Simulation summary

Formula & Symmetry & System & Method & Remark & Result \\
\hline
zinc-blende SiGe & F-43m & Ir on Si's site, an ordered alloy, net spin 1 μB at charge 0 and 0 μB at charge -1 & DD-r²SCAN + one-dimensional multiphonon theory with HSE06 coupling & the same atoms are lower as another defect; the spin is unsure; from an extrapolated curve; other routes probably dominate; such values missed their lab check badly, and real capture can be far faster & hole capture cross section by direct multiphonon emission at 300 K for the defect in charge state -1 2.9e-24 cm² \\
(001) surface of aminated monoclinic HfO2 with bridge-bonded NH2 (3.8 nm⁻²) and bridge-bonded OH (3.8 nm⁻²) & - & one impact of a neutral 25 eV Ar atom, incident along the normal, aimed at a point 0.1 Å from the highest Hf atom, on a line that passes 1.90 Å from H 1.2 Å above the top and 1.82 Å from N 0.4 Å above the top, slab at 0 K, depths below the host's highest atom, negative above it & r²SCAN molecular dynamics & one trajectory, not a mean & projectile d_NN (t = 37.6 fs) 1.91 Å; projectile d_NN (t = 46.6 fs) 2.47 Å; projectile d_NN (t = 55.6 fs) 2.59 Å; projectile d_NN (t = 64.6 fs) 2.79 Å; projectile d_NN (t = 73.6 fs) 3.21 Å; projectile d_NN (t = 82 fs) 3.45 Å \\
tetragonal SrTiO3 & I4/mcm, tetragonal & substitutional Os on the Ti site (Os(Ti)), net spin 3 μB at charge +1 and 2 μB at charge 0 & DFT-HSE06 & depends on the cell's size; may include a distortion of the host itself; such energies were too low in their lab check & vertical optical transition energy for electron ionization at q = 0 1.61 eV; vertical emission energy for radiative capture of a hole by the defect in charge state 0 1.74 eV \\
Mo((CH3)3CN)2Cl2 adsorbed on Mo(110) precovered with 9.1 CO per nm² & - & 1.75 nm² cell & rev-vdW-DF2 & the surface itself rearranges; the layer rearranges into a higher form than its reference, and a lower one may exist; it may split as it lands; a ligand has nearly left the adsorbed molecule & Bader charge on the adsorbate (net) -1.18 e; work function change upon adsorption, ΔΦ -1.03 eV; highest unscaled harmonic adsorbate frequency ω_max 3090 cm⁻¹ \\